Simulation summary

Formula, Case, Method, Remark, AIE [eV]
gaseous ScH(OMe), name: hydrido(methoxo)scandium, ωB97M-V//ωB97X-D3(BJ), not checked against measurements, 6.06
gaseous BiMe, name: methylbismuth, B2GP-PLYP-D3(BJ)//ωB97X-D3(BJ), -, 7.42